Calculated properties

Calculations on Au1 In1 Pt2 (space group Pmmm, No. 47) with r2SCAN yield an Im ε_inter at ħω = 3 eV of 11 and an Im ε_inter at ħω = 5 eV of 6.3.